DFT results

Calculations on a Ti substitutional on Hf (Ti_Hf) (site 2 of 2) in Hf3Ta2NbC6 (space group P-3m1, #164) (1/9 substitution) with DFT (PBEsol) yield a density of states within about 0.4 eV of the Fermi level of 0.279 states/eV per atom.
With rVV10, we obtain for a P substitutional on Se (P_Se) (next to 1 Ta and 2 W) in Ta2NbWSe8 (space group Pmm2, #25) (1/16 substitution) a density of states within about 0.4 eV of the Fermi level of 0.599 states/eV per atom.